First-principles data

[r2SCAN+SOC] monoclinic Ba₂Sr₆Ca (C2/m, No. 12), (110) surface plane, 10.8 Å film: vacuum work function = 2.35 eV
[r2SCAN meta-GGA] orthorhombic Sr₂Cu₂Zn (Immm, No. 71), (100) surface plane, 8.5 Å film: surface energy σ = 0.75 J m-2
[r2SCAN+rVV10] monoclinic Zr₄N₅ (C2/m, No. 12), (001) surface plane, 20.4 Å film: vacuum work function = 3.47 eV
[PBEsol+D3] gamma-InSe, Li-for-In substitution (site 1 of 2), 25% Li: calculated largest E_g near the Fermi energy = 0.605 eV, calculated HOMO-LUMO gap = 0.605 eV [experiment: undoped InSe (rhombohedral, R3m): band gap = 1.32 eV (indirect)]
[r2SCAN+SOC] tetragonal YCu₄P₂ (P4₂/mnm, No. 136): density of states within about 0.4 eV of the Fermi energy = 0.238 states/eV per atom
[PBEsol+D3(BJ)] tetragonal MgLa₂Sn₉ (P4/mmm, No. 123), Pb-for-Sn substitution (site 3 of 4), 1 in 18: density of states within about 0.4 eV of the Fermi energy = 0.519 states/eV per atom
[GGA-PBEsol] monoclinic GeSiC₃ (Cm, No. 8): density of states within about 0.4 eV of the Fermi energy = 0.142 states/eV per atom
[PET-OMat-S (machine-learned potential)] trigonal YPt₂Al₃ (P-3m1, No. 164), Sn-for-Al substitution, 1 in 27: ΔE_sub = 0.96 eV
[HSE06 hybrid DFT] GeGa2O4 (Ama2), N substituting for O (site 1 of 3), 1 in 24: calculated largest E_g near the Fermi energy = 2.180 eV, calculated HOMO-LUMO gap = 2.150 eV, net spin magnetization integrated over the cell = 1 Bohr magnetons, max. atomic spin moment m_s = 0.663 Bohr magnetons
[r2SCAN meta-GGA] TiPd2 (C2/m): density of states within about 0.4 eV of the Fermi energy = 0.559 states/eV per atom
[PBEsol+SOC] rhombohedral La₂AsTe (R-3m, No. 166): density of states within about 0.2 eV of the Fermi energy = 0.462 states/eV per atom, ⟨v_F⟩ = 5.168 10⁵ m/s
[SCAN] monoclinic ordered Si₀.₂₅Ge₀.₇₅S (C2, No. 5): calculated bandgap energy = 0.43 eV
[r2SCAN+D3(BJ)] YHBrI (P-3m1), sheet, 2 layers: E_vac − E_CBM = 2.84 eV
[vdW-DF2] Hf3Ti3CuTe2 (P-62m) (remark: doubtful: it includes the strain energy of another functional's geometry): formation enthalpy = -0.08 eV atom⁻¹
[r2SCAN meta-GGA] tetragonal CrCuAl (P4/nmm, No. 129), Cd-for-Al substitution, 1 in 8: density of states within about 0.4 eV of the Fermi energy = 0.415 states/eV per atom
[PBEsol+DMFT] trigonal Ru₂Co (P-3m1, No. 164), (0001) surface plane, 6.3 Å film: long-time d-shell moment in the paramagnet (maximum over sites) = 0.537 Bohr magnetons, instantaneous d-shell moment (maximum over sites) = 1.620 Bohr magnetons, m*/m_band = 1.580